DFT results

PBE+D3(BJ) predicts that lithium tellurite (Li2TeO3) (C2/c) has a mean interlayer d-spacing of 6.498 Å.
rev-vdW-DF2 gives YAuPb (F-43m) a calculated bandgap energy of 0.00 eV.
PBE0 predicts that Ba3Sr3PbSnO2 (P-4m2) (remark: doubtful: it includes the strain energy of another functional's geometry) has an excess enthalpy over a mechanical mixture of P4/mmm Sr6PbSnO2 and P4/mmm Ba6PbSnO2 of 14.54 meV per atom.
DFT (LDA) gives Sn2SeS (P4/mmm) (remark: doubtful: the cell and its end members may not have kept one structure) an excess enthalpy over a mechanical mixture of Fm-3m SnSe and Fm-3m SnS of 14.04 meV per atom.
DFT (r2SCAN) predicts that NbSiC2 (P6_3mc) has a volume per atom of 12.3 Å3/atom.
DFT-PBEsol predicts that the (0001) surface of InCu3O2 (R-3m) (6.5 Å film) has an E_vac − E_CBM of 3.92 eV.
DFT (LDA) predicts that a neutral vacancy on the C sublattice (V_C) (next to 3 Si and 1 Sn) in Sn2Si3C4Ge (P3m1) (40-atom supercell) has an electronic DOS in a window of about ±0.4 eV centered on the Fermi energy of 0.150 states/eV per atom.
DFT-PBEsol predicts that a neutral Te-on-Se antisite defect (Te_Se) in a sheet of HfSeTe (36-atom supercell) has an electron work function of 4.82 eV.
revTPSS gives Ga4Al2As5N (Pm) a calculated HOMO-LUMO energy gap ΔE_HL of 0.018 eV.
PBE+D3(BJ) predicts that neutral interstitial Se (Se_i) in tetradymite-type Sb2SeTe2 (R-3m) (35-atom supercell at +2% (0001) epitaxial strain) has a maximum displacement of a host atom from its unrelaxed position of 0.972 Å.
DFT (r2SCAN) predicts that an O dopant on a N site (O_N) (next to 6 Nb) in TaNb2N3 (P-6m2) (with 3.7% oxygen) has an a of 2.946 Å, a lattice constant c of 8.649 Å, a mean dopant–neighbour distance over the 6 closest atoms of 2.251 Å and a per-atom volume change ΔV/V_0 of 0.046 %.
DFT (LDA) gives an Au dopant on a Co site (Au_Co) in cobalt disilicide (CoSi2) (R-3m) ((111)-oriented, in-plane biaxial strain of -1%, 1 of 8 sites doped) (remark: doubtful: it includes the strain energy of another functional's geometry) a substitutional energy of 2.25 eV.